{"formula": "BaCu8P4", "sg": "I4/m", "case": "crystal structure from r2SCAN", "xc": "LAK + Boltzmann transport with a constant mean free path", "remark": "the same calculation in r2SCAN missed its lab check; so anisotropic that a polycrystal's value can lie far from the mean", "apparent carrier density from the size of the mean Hall coefficient at 295 K [×10²² cm⁻³]": 1.63, "Hall mobility at 295 K per nm of mean free path [cm²/(V s)]": 1.81}
{"formula": "Ca2Pd2Ag", "sg": "Immm", "case": "relaxed using the r2SCAN functional, a the shortest axis and c the longest", "xc": "PBEsol + Boltzmann transport with a constant mean free path", "remark": "the same calculation in r2SCAN missed its lab check", "apparent carrier density from the size of the mean Hall coefficient at 295 K [×10²² cm⁻³]": 2.01, "Hall mobility at 295 K per nm of mean free path [cm²/(V s)]": 1.84}
{"formula": "eta2-CuAl", "case": "relaxed using the r2SCAN functional, b the shortest axis and a the longest", "xc": "LAK + Boltzmann transport with a constant mean free path", "remark": "the same calculation in r2SCAN missed its lab check", "apparent carrier density from the size of the mean Hall coefficient at 295 K [×10²² cm⁻³]": 4.35, "Hall mobility at 295 K per nm of mean free path [cm²/(V s)]": 1.16}
{"formula": "antiperovskite Ti3InC", "case": "crystal structure from r2SCAN", "xc": "r2SCAN + Boltzmann transport with a constant mean free path", "remark": "this method missed its lab check", "apparent carrier density from the size of the mean Hall coefficient at 295 K [×10²² cm⁻³]": 2.81, "Hall mobility at 295 K per nm of mean free path [cm²/(V s)]": 1.34}
{"formula": "TiPt8", "sg": "I4/mmm", "case": "crystal structure from r2SCAN", "xc": "r2SCAN with spin–orbit coupling + Boltzmann transport with a constant mean free path", "remark": "the same calculation in r2SCAN missed its lab check; the mean Hall coefficient's sign depends on the scattering that is assumed", "apparent carrier density from the size of the mean Hall coefficient at 295 K [×10²² cm⁻³]": 46.5, "Hall mobility at 295 K per nm of mean free path [cm²/(V s)]": 0.150}
{"formula": "Zr5ZnSb3", "sg": "P6_3/mcm", "case": "crystal structure from r2SCAN", "xc": "r2SCAN + Boltzmann transport with a constant mean free path", "remark": "this method missed its lab check; the bands' parts of the mean Hall coefficient nearly cancel, so unequal scattering could change even its sign", "apparent carrier density from the size of the mean Hall coefficient at 295 K [×10²² cm⁻³]": 2.51, "Hall mobility at 295 K per nm of mean free path [cm²/(V s)]": 0.877}
{"formula": "SrCo2Al9", "sg": "P6/mmm", "case": "crystal structure from r2SCAN", "xc": "r2SCAN + Boltzmann transport with a constant mean free path", "remark": "this method missed its lab check", "apparent carrier density from the size of the mean Hall coefficient at 295 K [×10²² cm⁻³]": 0.581, "Hall mobility at 295 K per nm of mean free path [cm²/(V s)]": 3.19}
{"formula": "LaOs2Si2", "sg": "I4/mmm", "case": "r2SCAN structure", "xc": "r2SCAN + Boltzmann transport with a constant mean free path", "remark": "this method missed its lab check; so anisotropic that a polycrystal's value can lie far from the mean", "apparent carrier density from the size of the mean Hall coefficient at 295 K [×10²² cm⁻³]": 1.82, "Hall mobility at 295 K per nm of mean free path [cm²/(V s)]": 2.14}